Calculated properties

A surface Ir atom (bonded to 9 Ir, and to O of the adsorbate; 0.1 Å above the adsorbate-free surface's top heavy atom; one of 3 alike) beside intact adsorbed RuO4 on pristine iridium (111) substrate (θ = 0.98 nm⁻²) was studied in PBEsol ΔSCF on r²SCAN+rVV10 geometries (remark: its lab check passed, but had no case like this; at best metastable, as a reacted form is lower), where its Ir 4f7/2 core-level binding energy (CLBE, Fermi-level reference, aligned to one measured peak) equals 60.99 eV and its Ir 4f7/2 BE shift from the substrate signal equals 0.18 eV.